Compound & Method & Remark & Harmonic vibrational heat capacity per unit mass at 100 K [J g⁻¹ K⁻¹] & Harmonic vibrational heat capacity per unit mass at 150 K [J g⁻¹ K⁻¹] & Harmonic vibrational heat capacity per unit mass at 200 K [J g⁻¹ K⁻¹] & Harmonic vibrational heat capacity per unit mass at 250 K [J g⁻¹ K⁻¹] & Harmonic vibrational heat capacity per unit mass at 300 K [J g⁻¹ K⁻¹] & Harmonic vibrational heat capacity per unit mass at 400 K [J g⁻¹ K⁻¹] \\
\hline
amorphous Al$_{17.2}$B$_{15.5}$Mg$_{9.2}$O$_{58.2}$ & r2SCAN+rVV10 & a learned potential made the glass & 0.274 & 0.453 & 0.608 & 0.737 & 0.843 & 0.998 \\
amorphous Zn-doped SiO$_2$ (18 cation % Zn) & r2SCAN+rVV10 & a learned potential made the glass & 0.263 & 0.397 & 0.509 & 0.601 & 0.679 & 0.796 \\